## α-Al2O3 (R-3c), C on O's site next to N on O's site, charge +3
r2SCAN results
remark: such values missed their lab check, which had only other elements
Al 2p binding energy shift relative to defect-free bulk in the initial-state approximation (single atom 3.8 Å from the defect centre): 1.19 eV

## aluminium nitride, Si substitutional on Al, defect charge of +1
r2SCAN results
remark: such values missed their lab check, which had only other elements
Al 2p core-electron binding energy shift ΔCEBE referenced to defect-free bulk (initial-state model, mean of 12 atoms at a distance of 3.1 Å from the defect centre): 0.62 eV

## aluminium arsenide, As monovacancy, defect charge of +3
r2SCAN results
remark: such values missed their lab check, which had only other elements
Al 2p core-electron binding energy shift ΔCEBE referenced to defect-free bulk (initial-state model, mean of 4 atoms at a distance of 3.1 Å from the defect centre): 1.45 eV